Calculated properties

Formula, Symmetry, System, Method, Remark, Result
In3As2Sb, P3m1, -, LDA, -, calculated gap between filled and empty levels 0.000 eV
(001) CsSbO2 surface, No. 15, 4.7-Å-thick slab, LDA, -, ionization potential 4.66 eV
GaAl3B2As6, No. 8, -, PBE, -, hole mass (harmonic mean over directions) 0.203 m_e
hcp Re, P63/mmc, "W substituting for Re, 1 in 36", PBEsol, -, lattice constant a 2.750 Å; lattice constant c 4.458 Å; mean distance from the doped site to its 12 nearest neighbours 2.762 Å; change in volume per atom 0.267 %
Nb3B2, No. 127, -, PET-OMAD-S (machine-learned potential), -, energy of formation -0.69 eV per atom
(110) B2 RhAl surface, No. 221, 17.0-Å-thick slab, PET-OMAD-S (machine-learned potential), -, surface energy 1.90 J/m²
(100) FeNiGeSi surface, No. 4, 13.6-Å-thick slab, PBE, doubtful, surface energy 1.18 J/m²
ordered Cs0.5Rb0.5O, No. 44, -, SevenNet-0 (machine-learned potential), without LO-TO splitting, top optical phonon 891 cm⁻¹